Within r2SCAN+rVV10, rhombohedral PtV$_2$Te$_3$ (R-3c) is found to have a net magnetic moment of 0.0 μB per atom.
Within r²SCAN, La2CoAs4 (Pm) is found to have a net magnetic moment of 0.0 μB per atom.
trigonal Ni$_6$Co$_2$Mn$_6$MoO$_{24}$ (P-3) was studied in HSE (remark: the magnetic order is undecided), where its net magnetic moment equals 0.2 μB per atom.
SrMnO2 (Pmmn) was studied in r²SCAN, where its net magnetic moment equals 0.0 μB per atom.
monoclinic Ga$_3$Se$_4$ (C2/m) was studied in r2SCAN+rVV10, where its net magnetic moment equals 0.0 μB per atom.
hexagonal Ru$_3$P$_4$ (P-6m2) was studied in r2SCAN+rVV10, where its net magnetic moment equals 0.0 μB per atom.
orthorhombic Th$_2$BC (Cmcm) was studied in r²SCAN, where its net magnetic moment equals 0.0 μB per atom.
Within GGA-PBEsol, monoclinic FeNi$_3$Ge$_4$ (Pm) (remark: the magnetic order is undecided) is found to have a net magnetic moment of 0.0 μB per atom.